Calculated properties

We ran r²SCAN+rVV10 on rhombohedral ScOF (space group R-3m, No. 166) and found that its shear modulus is 72 GPa and its Young's modulus is 190 GPa.
When triclinic CsLi2TlTiO4 (space group P-1, No. 2) is calculated with r²SCAN+rVV10, the shear modulus is 18 GPa and the Young's modulus is 46 GPa.